Compound  System  Theory  Remark  (0/-1) charge transition level above the VBM of amorphous In3GaZn2O8 [eV]
oxygen interstitial close to the amorphous HfO2/amorphous In3GaZn2O8 interface  0.5 Å into the amorphous In3GaZn2O8 from interface 2, bonded to 1 Hf + 1 O + 2 Zn at charge 0, bonded to 2 Hf + 1 Zn at charge -2  HISS  one site in one model; a metastable level in HSE06; the glass itself may hold the carrier; includes a wider rearrangement of the stack; the defect moves or rebonds away from this site; the same calculation in HSE06 missed its lab check  2.74